HSE06 predicts that L12 MgAg$_3$ (remark: not checked against measurements) has a product ρλ of resistivity and mean free path (constant mean free path) of 8.66 ×10⁻¹⁶ Ω m².
LAK predicts that monoclinic Mo-Al compound MoAl$_4$ [Cm] (DFT-r2SCAN optimised structure, c$_0$ < a$_0$ < b$_0$) has a product ρλ of resistivity and mean free path (constant mean free path, from the conductivity's mean over directions) of 35.4 ×10⁻¹⁶ Ω m².
PBEsol predicts that TaV$_2$ Laves phase [Fd-3m] (cell and coordinates from the r²SCAN meta-GGA) has a product ρλ of resistivity and mean free path (constant mean free path) of 9.02 ×10⁻¹⁶ Ω m².
r2SCAN gives cubic Al [Fm-3m] (cell and coordinates from the r²SCAN meta-GGA) a product ρλ of resistivity and mean free path (constant mean free path) of 5.32 ×10⁻¹⁶ Ω m².
PBEsol gives rhombohedral yttrium rhodium germanide (Y$_2$Rh$_3$Ge) [R-3m] (cell and coordinates from the r²SCAN meta-GGA) a product ρλ of resistivity and mean free path (constant mean free path, along a) of 20.3 ×10⁻¹⁶ Ω m², a product ρλ of resistivity and mean free path (constant mean free path, along c) of 7.92 ×10⁻¹⁶ Ω m² and a product ρλ of resistivity and mean free path (constant mean free path, from the conductivity's mean over directions) of 13.3 ×10⁻¹⁶ Ω m².
r2SCAN + spin-orbit coupling gives B1 YBi (cell and coordinates from the r²SCAN meta-GGA) (remark: without dispersion, so weakly bound layers or chains may lie too far apart) a product ρλ of resistivity and mean free path (constant mean free path) of 60.0 ×10⁻¹⁶ Ω m².
RPBE gives MgCu2 [Fd-3m] (remark: not checked against measurements) a product ρλ of resistivity and mean free path (constant mean free path) of 8.53 ×10⁻¹⁶ Ω m².
HSE06 gives tetragonal Li-Ru-Sn compound LiRuSn$_4$ [I4/mcm] (cell and coordinates from the r²SCAN meta-GGA) a product ρλ of resistivity and mean free path (constant mean free path, along a) of 28.6 ×10⁻¹⁶ Ω m², a product ρλ of resistivity and mean free path (constant mean free path, along c) of 13.4 ×10⁻¹⁶ Ω m² and a product ρλ of resistivity and mean free path (constant mean free path, from the conductivity's mean over directions) of 20.8 ×10⁻¹⁶ Ω m².
HSE06 gives LuPdAl [P-62m] (r2SCAN structure) a product ρλ of resistivity and mean free path (constant mean free path, along a) of 17.6 ×10⁻¹⁶ Ω m², a product ρλ of resistivity and mean free path (constant mean free path, along c) of 7.71 ×10⁻¹⁶ Ω m² and a product ρλ of resistivity and mean free path (constant mean free path, from the conductivity's mean over directions) of 12.3 ×10⁻¹⁶ Ω m².
HSE06 gives alpha-WB [I4$_1$/amd] (cell and coordinates from the r²SCAN meta-GGA) a product ρλ of resistivity and mean free path (constant mean free path, along a) of 9.31 ×10⁻¹⁶ Ω m², a product ρλ of resistivity and mean free path (constant mean free path, along c) of 15.1 ×10⁻¹⁶ Ω m² and a product ρλ of resistivity and mean free path (constant mean free path, from the conductivity's mean over directions) of 10.7 ×10⁻¹⁶ Ω m².
LAK predicts that MgAg2Cd [Fm-3m] (r2SCAN structure) has a product ρλ of resistivity and mean free path (constant mean free path) of 9.33 ×10⁻¹⁶ Ω m².
RPBE predicts that hexagonal Zr-Al compound Zr$_4$Al$_3$ [P6/mmm] (remark: not checked against measurements) has a product ρλ of resistivity and mean free path (constant mean free path, along a) of 21.9 ×10⁻¹⁶ Ω m², a product ρλ of resistivity and mean free path (constant mean free path, along c) of 12.0 ×10⁻¹⁶ Ω m² and a product ρλ of resistivity and mean free path (constant mean free path, averaged over directions) of 17.2 ×10⁻¹⁶ Ω m².
r2SCAN + spin-orbit coupling gives MoGe2 [Pnma] (r2SCAN structure, axes b < a < c) a product ρλ of resistivity and mean free path (constant mean free path, along a) of 112 ×10⁻¹⁶ Ω m², a product ρλ of resistivity and mean free path (constant mean free path, along b) of 92.5 ×10⁻¹⁶ Ω m², a product ρλ of resistivity and mean free path (constant mean free path, along c) of 104 ×10⁻¹⁶ Ω m² and a product ρλ of resistivity and mean free path (constant mean free path, from the conductivity's mean over directions) of 102 ×10⁻¹⁶ Ω m².
HSE06 predicts that orthorhombic zirconium arsenide (ZrAs$_2$) [Pnma] (r2SCAN-relaxed structure, b < a < c) has a product ρλ of resistivity and mean free path (constant mean free path, along a) of 52.3 ×10⁻¹⁶ Ω m², a product ρλ of resistivity and mean free path (constant mean free path, along b) of 87.6 ×10⁻¹⁶ Ω m², a product ρλ of resistivity and mean free path (constant mean free path, along c) of 167 ×10⁻¹⁶ Ω m² and a product ρλ of resistivity and mean free path (constant mean free path, from the conductivity's mean over directions) of 82.2 ×10⁻¹⁶ Ω m².
HSE06 gives Ca5Au4 [P21/c] (r2SCAN structure, axes c < a < b) a product ρλ of resistivity and mean free path (constant mean free path, from the conductivity's mean over directions) of 24.5 ×10⁻¹⁶ Ω m².
HSE06 predicts that cubic Laves phase Al$_2$Lu [Fd-3m] (cell and coordinates from the r²SCAN meta-GGA) has a product ρλ of resistivity and mean free path (constant mean free path) of 14.4 ×10⁻¹⁶ Ω m².
LAK predicts that Chevrel-phase YMo$_6$Se$_8$ (cell and coordinates from the r²SCAN meta-GGA) has a product ρλ of resistivity and mean free path (constant mean free path, along a) of 113 ×10⁻¹⁶ Ω m², a product ρλ of resistivity and mean free path (constant mean free path, along c) of 25.6 ×10⁻¹⁶ Ω m² and a product ρλ of resistivity and mean free path (constant mean free path, from the conductivity's mean over directions) of 52.9 ×10⁻¹⁶ Ω m².
RPBE gives L12 Pt$_3$Ag (remark: not checked against measurements) a product ρλ of resistivity and mean free path (constant mean free path) of 7.09 ×10⁻¹⁶ Ω m².
LAK gives tetragonal Ti-Cd compound Ti$_2$Cd [I4/mmm] (cell and coordinates from the r²SCAN meta-GGA) a product ρλ of resistivity and mean free path (constant mean free path, along a) of 18.1 ×10⁻¹⁶ Ω m², a product ρλ of resistivity and mean free path (constant mean free path, along c) of 33.4 ×10⁻¹⁶ Ω m² and a product ρλ of resistivity and mean free path (constant mean free path, from the conductivity's mean over directions) of 21.3 ×10⁻¹⁶ Ω m².
HSE06 gives hexagonal zirconium cobalt arsenide (Zr$_6$CoAs$_2$) [P-62m] (cell and coordinates from the r²SCAN meta-GGA) a product ρλ of resistivity and mean free path (constant mean free path, along a) of 43.3 ×10⁻¹⁶ Ω m², a product ρλ of resistivity and mean free path (constant mean free path, along c) of 7.25 ×10⁻¹⁶ Ω m² and a product ρλ of resistivity and mean free path (constant mean free path, from the conductivity's mean over directions) of 16.3 ×10⁻¹⁶ Ω m².
r2SCAN predicts that hexagonal Y$_5$Si$_3$C [P6$_3$/mcm] (cell and coordinates from the r²SCAN meta-GGA) has a product ρλ of resistivity and mean free path (constant mean free path, along a) of 64.6 ×10⁻¹⁶ Ω m², a product ρλ of resistivity and mean free path (constant mean free path, along c) of 14.8 ×10⁻¹⁶ Ω m² and a product ρλ of resistivity and mean free path (constant mean free path, from the conductivity's mean over directions) of 30.5 ×10⁻¹⁶ Ω m².
LAK predicts that WC-type ZrTe (cell and coordinates from the r²SCAN meta-GGA) (remark: its Fermi surface is small, so slight doping could change this greatly) has a product ρλ of resistivity and mean free path (constant mean free path, along a) of 180 ×10⁻¹⁶ Ω m², a product ρλ of resistivity and mean free path (constant mean free path, along c) of 126 ×10⁻¹⁶ Ω m² and a product ρλ of resistivity and mean free path (constant mean free path, from the conductivity's mean over directions) of 158 ×10⁻¹⁶ Ω m².
r2SCAN predicts that cubic Zr-Cu compound ZrCu$_5$ [F-43m] (cell and coordinates from the r²SCAN meta-GGA) has a product ρλ of resistivity and mean free path (constant mean free path) of 11.2 ×10⁻¹⁶ Ω m².
r2SCAN gives tetragonal platinum indium arsenide (Pt$_8$In$_2$As) [P4/mmm] (cell and coordinates from the r²SCAN meta-GGA) a product ρλ of resistivity and mean free path (constant mean free path, along a) of 20.4 ×10⁻¹⁶ Ω m², a product ρλ of resistivity and mean free path (constant mean free path, along c) of 23.5 ×10⁻¹⁶ Ω m² and a product ρλ of resistivity and mean free path (constant mean free path, from the conductivity's mean over directions) of 21.3 ×10⁻¹⁶ Ω m².